HSE06 predicts that an O vacancy with added N near the interface of amorphous HfO2 on amorphous InGa3Zn2O8 (1.0 Å into the amorphous HfO2 from interface 1) (remark: one site in one model; this method missed its lab check) has an isotropic 14N hyperfine splitting constant of the atom bearing the most spin density, in the +4 charge state of 41.2 MHz.
HSE06 predicts that an O vacancy with added NH near the a-HfO2/a-In2O3 interface (at a depth of 5.4 Å in amorphous HfO2 from interface 1) (remark: one site in one model; the passivant doesn't stay bonded at the defect; this method missed its lab check) has an isotropic 14N hyperfine splitting constant of the atom bearing the most spin density, in the +4 charge state of 13.3 MHz.
HSE06 predicts that the N_O-H complex near the amorphous Al2O3/bixbyite In2O3(001) interface (7.2 Å deep in bixbyite-phase In2O3, relative to interface 1) (remark: one site in one model; the passivant doesn't stay bonded at the defect; this method missed its lab check) has an isotropic 14N hyperfine splitting constant of the atom bearing the most spin density, in the +4 charge state of 20.3 MHz.
HSE06 gives near-interface N_O with added H in a-SiO2/a-InGaZnO4 (model 2) (at a depth of 1.5 Å in amorphous InGaZnO4 from interface 1) (remark: one site in one model; the passivant doesn't stay bonded at the defect; this method missed its lab check) an isotropic 14N hyperfine splitting constant of the atom bearing the most spin density, in the +1 charge state of 34.2 MHz.
HSE06 gives V_O with added N near the a-Al2O3/a-InGaZnO4 interface (at a depth of 2.4 Å in amorphous InGaZnO4 from interface 1) (remark: one site in one model; this method missed its lab check) an isotropic 14N hyperfine splitting constant of the atom bearing the most spin density, in the 0 charge state of 31.5 MHz.